Calculated properties

We ran DFT-r2SCAN on Ba3Pt2Ga9 (Immm) and found that its electronic density of states N(E_F) with SO coupling is 0.39 per eV per atom.

When YPd2Sn (P63/mmc) is calculated with DFT-r2SCAN, the electronic density of states N(E_F) with SO coupling is 0.46 per eV per atom.

When Ba7Bi2SbO2 (I4/mmm) is calculated with r2SCAN+rVV10, the electronic density of states N(E_F) with SO coupling is 0.38 per eV per atom.

We ran DFT-r2SCAN on La2RhIr3Sb4 (P-4m2) and found that its electronic density of states N(E_F) with SO coupling is 0.60 per eV per atom.